Calculated properties

Calculations on a sheet of GeCrTe3 (+1% biaxial strain in its plane) with DFT-r2SCAN yield a valence band maximum below the vacuum level of 5.33 eV.
Calculations on a 2D form of hafnium disulfide (HfS$_{2}$) with revPBE yield a valence band maximum below the vacuum level of 6.23 eV.